Calculated properties

monoclinic hafnium dioxide, substitutional W on the Hf site adjacent to substitutional Sr on the Hf site (WHf–SrHf), charge-state-specific ground-state geometry by DD-r2SCAN (remark: not checked against measurements) → V_rel (q = -1, EF = VBM) 8.4 Å3, relaxation volume for q = -1, EF at the CBM 7.1 Å3